Calculated properties

## reaction Rh(CH2CHCHCH2)(Cp)* + O* → Rh(Cp)* + CH2CHCHCH2O* on Rh(111)
harmonic transition-state theory on r²SCAN+rVV10//rev-vdW-DF2 results
remark: the same calculation in rev-vdW-DF2 missed its lab check on barriers; an adsorbate's ring lies on the surface, and has nearly left its metal; DFT didn't follow the whole path; the slab's lower magnetic state isn't used
log10(kf/s⁻¹) at 200 °C, per site at unit coverages: -10.9
log10(kf/s⁻¹) at 300 °C, per site at unit coverages: -6.9
log10(kf/s⁻¹) at 400 °C, per site at unit coverages: -4.0

## reaction Ru(Me-amd)2(CO)2* → Ru(CH3NC(CH3)NCH2)(Me-amd)(CO)2* + H* on Ru(0001) precovered with 23.9 B per nm², 1.59 nm² cell, Me-amd: N,N'-dimethylacetamidinate
harmonic transition-state theory on rev-vdW-DF2 results
remark: this method missed its lab check on clean surfaces' barriers; the surface itself rearranges; the saddle has no imaginary mode on a rigid slab; the search may have missed a lower arrangement of the layer; may be too fast, as any rise to the separated fragments isn't counted
base-10 logarithm of the forward reaction rate constant in s⁻¹ at 200 °C: 4.2
base-10 logarithm of the forward reaction rate constant in s⁻¹ at 300 °C: 5.6
base-10 logarithm of the forward reaction rate constant in s⁻¹ at 400 °C: 6.5

## the reaction AlH3(N(CH3)3)* → AlH2(N(CH3)3)* + H* on Ir(111) precovered with 2.5 Me-amd per nm², 1.61 nm² cell, Me-amd: N,N'-dimethylacetamidinate
harmonic transition-state theory on RPBE//rev-vdW-DF2 results
remark: it may split as it lands; may be too fast, as any rise to the separated fragments isn't counted
base-10 logarithm of the forward reaction rate constant in s⁻¹ at 200 °C: 5.5
base-10 logarithm of the forward reaction rate constant in s⁻¹ at 300 °C: 6.9
base-10 logarithm of the forward reaction rate constant in s⁻¹ at 400 °C: 7.9

## elementary step Mo((CH3)3CN)2Cl2* → Mo((CH3)3CN)2Cl* + Cl* on an Zn-precovered (14.3 nm⁻²) Mo(110) slab, 1.75 nm² of surface per periodic cell
harmonic transition-state theory on RPBE//rev-vdW-DF2 results
remark: an adsorbed state may be short-lived; may be too fast, as any rise to the separated fragments isn't counted; the reactant is unbound in this method, so this means little
base-10 logarithm of the forward reaction rate constant in s⁻¹ at 200 °C: 12.6
base-10 logarithm of the forward reaction rate constant in s⁻¹ at 300 °C: 12.6
base-10 logarithm of the forward reaction rate constant in s⁻¹ at 400 °C: 12.6